First-principles data

[HISS+SOC] Cs2SrF4 (space group I4/mmm), -1% equibiaxial strain in (001): wavenumber of the lowest-lying optical phonon at the Brillouin zone centre (negative if imaginary) = 30.46 1/cm
[r2SCAN+D3(BJ)] VSe2 (space group R3m): wavenumber of the lowest-lying optical phonon at the Brillouin zone centre (negative if imaginary) = 129.5 1/cm
[r2SCAN] ScCdPd4 (space group F-43m): wavenumber of the lowest-lying optical phonon at the Brillouin zone centre (negative if imaginary) = -43.52 1/cm
[PET-MAD-S 1.6 (machine-learned potential)] AlGaNP (space group P1): wavenumber of the lowest-lying optical phonon at the Brillouin zone centre (negative if imaginary) = 118.9 1/cm
[r2SCAN] HfZrSi2O8 (space group I-4), -1.2% equibiaxial strain in (001): wavenumber of the lowest-lying optical phonon at the Brillouin zone centre (negative if imaginary) = 173.7 1/cm, orientation-averaged phonon thermal conductivity at 300 K = 15.11 W m-1 K-1, in-plane (⊥ c) lattice thermal conductivity at 300 K = 17.55 W m-1 K-1, κL along the c axis at 300 K = 10.22 W m-1 K-1, Tr(κL)/3 at 300 K with zero isotopic mass variance = 15.29 W m-1 K-1
[HSE06] AgYScAl (space group F-43m): wavenumber of the lowest-lying optical phonon at the Brillouin zone centre (negative if imaginary) = 86.11 1/cm
[SOGGA] CaC2-type YC2, +1% equibiaxial strain in (001): wavenumber of the lowest-lying optical phonon at the Brillouin zone centre (negative if imaginary) = 329.9 1/cm
[AM05] B4P2BiSb (space group P-4m2): wavenumber of the lowest-lying optical phonon at the Brillouin zone centre (negative if imaginary) = 87.67 1/cm
[r2SCAN] A15 V3Ir (space group Pm-3n), +3.6% biaxial strain in the (111) plane: wavenumber of the lowest-lying optical phonon at the Brillouin zone centre (negative if imaginary) = 127.2 1/cm
[PET-OMAD-S (machine-learned potential)] K2ZnSiS4 (space group I-4): wavenumber of the lowest-lying optical phonon at the Brillouin zone centre (negative if imaginary) = 61.12 1/cm
[PBEsol+D3] ordered Mg0.6Zn0.4Se (space group I-4m2): wavenumber of the lowest-lying optical phonon at the Brillouin zone centre (negative if imaginary) = 38.30 1/cm
[PBEsol] Ge2N2O (space group Cmc2_1), -0.8% equibiaxial strain in (001): wavenumber of the lowest-lying optical phonon at the Brillouin zone centre (negative if imaginary) = 135.6 1/cm, average electronic part of the relative permittivity = 4.167, zero-frequency electronic refractive index (directional average) = 2.041; vs observed: Ge2N2O (phase not stated): refractive index 1.8 (film, GeO2 layer nitrided by long ammonia anneal)
[r2SCAN] InGaAl2N4 (space group P-42m), +1.6% biaxial strain in the (110) plane: wavenumber of the lowest-lying optical phonon at the Brillouin zone centre (negative if imaginary) = 161.3 1/cm, orientation-averaged phonon thermal conductivity at 300 K = 79.36 W m-1 K-1, in-plane (⊥ c) lattice thermal conductivity at 300 K = 86.02 W m-1 K-1, κL along the c axis at 300 K = 66.03 W m-1 K-1, Tr(κL)/3 at 300 K with zero isotopic mass variance = 80.77 W m-1 K-1
[PBEsol] GaAl4N2As3 (space group R3m), +1.5% (0001) biaxial strain, out-of-plane dimension fixed: wavenumber of the lowest-lying optical phonon at the Brillouin zone centre (negative if imaginary) = 47.65 1/cm
[PBEsol] Ag2PdS2 (space group Cmc2_1), with the lattice vectors of Na2PdS2: wavenumber of the lowest-lying optical phonon at the Brillouin zone centre (negative if imaginary) = -34.14 1/cm
[PBEsol] Pb3GeS3Se (space group Pmmm): wavenumber of the lowest-lying optical phonon at the Brillouin zone centre (negative if imaginary) = -127.8 1/cm